compound	case	method	remark	core-level Si 2p3/2 binding energy (from the vacuum level of the adsorbate-free surface, calibrated to one measured line) [eV]	core-level Si 2p3/2 binding-energy shift (relative to the substrate's own line) [eV]
silicon (100) surface (2×1) whose dimers each carry one hydrogen atom and one OH group, with all the groups on the same side of the row	surface Si atom (bonded to O and 2 Si, and to O of the adsorbate; 1.4 Å below the adsorbate-free surface's top heavy atom) beside reacted Co(CO)3(NO) (turned into C3HCoNO4 (with H from the slab, on Si)), adsorbed at an areal density of 0.85/nm²	PBEsol ΔSCF on r2SCAN+rVV10 geometries	its lab check passed, but had no case like this; the surface is metastable, as it has a lower form; other products may be lower	105.15	1.44
dehydrated amorphous SiO2 surface exposing strained silicon atoms and bearing 1.4 free OH groups per square nanometer	surface Si atom (bonded to 4 O, and to Mo of the adsorbate; 1.4 Å below the adsorbate-free surface's top heavy atom) beside intact adsorbed Mo(C6H6)2, adsorbed at an areal density of 0.69/nm²	PBEsol ΔSCF on r2SCAN+rVV10 geometries	its lab check passed, but had no case like this; one small patch, and a learned potential made the glass; the surface is metastable, as it has a lower form	108.02	-0.55
bare (0001) face of beta-Si3N4	surface Si atom (bonded to 3 N, and to Co of the adsorbate; 0.2 Å below the adsorbate-free surface's top heavy atom) beside intact adsorbed dicobalt hexacarbonyl tert-butylacetylene, adsorbed at an areal density of 0.67/nm²	PBEsol ΔSCF on r2SCAN+rVV10 geometries	its lab check passed, but had no case like this; the surface is metastable, as it has a lower form; partly dissociated, with a bond stretched by over 18%; at best metastable, as a reacted form is lower; a bond of the surface opens	106.39	-0.34